MgMnO2 [R-3m, rhombohedral] / GGA-PBE (remark: not the ground state; without LO-TO splitting) / highest zone-center phonon frequency: 505 cm-1
Ni2Ga2N [P4/mmm] / GGA-PBEsol (remark: without LO-TO splitting) / highest zone-center phonon frequency: 740 cm-1
GaBP2 [R3m] / r²SCAN (remark: without LO-TO splitting) / highest zone-center phonon frequency: 728 cm-1
Mg2AsI [R3m, rhombohedral], under 2 GPa / GGA-PBE (remark: without LO-TO splitting) / highest zone-center phonon frequency: 352 cm-1
CsRbAgInF6 [F-43m, cubic] / GGA-PBEsol (remark: without LO-TO splitting) / highest zone-center phonon frequency: 497 cm-1
PtNi3SiGe3 [Pm] / SevenNet-0 (machine-learned potential) (remark: without LO-TO splitting) / highest zone-center phonon frequency: 301 cm-1
Mg2SSe [R3m, rhombohedral] / GGA-PBE (remark: without LO-TO splitting) / highest zone-center phonon frequency: 365 cm-1
ScTaO4 [I-4m2, tetragonal] / GGA-PBE (remark: without LO-TO splitting) / highest zone-center phonon frequency: 666 cm-1
In2Ga3AlSb6 [P3m1] / PET-OMAD-S+D3(BJ) (machine-learned potential) (remark: without LO-TO splitting) / highest zone-center phonon frequency: 325 cm-1
SrHfS3 [P3m1] / GGA-PBE (remark: without LO-TO splitting) / highest zone-center phonon frequency: 348 cm-1
Pb2SSe [R-3m, rhombohedral] / PET-OMat-S (machine-learned potential) (remark: without LO-TO splitting) / highest zone-center phonon frequency: 182 cm-1
LiHgP [F-43m] / DFT-LDA (remark: doubtful: the k-mesh, or the interpolation on it, may be too coarse; without LO-TO splitting) / highest zone-center phonon frequency: 270 cm-1